DFT results

Crystal; Symmetry; Functional; Remark; Mixing energy relative to Cu₂TiSeTe₂ and Cu₂SiSeTe₂ in the Cmc21 structure [meV atom⁻¹]
Cu4TiSiSe2Te4; Cm; DFT (PBEsol); doubtful: the cell and its end members may not have kept one structure; 66.05